Simulation summary

crystal; space group; system; theory; substitution energy [eV]
Ag₂CdSiS₃Se; Cm, monoclinic; I atom occupying a Se lattice site, substituted fraction x = 1/4; r²SCAN; 1.63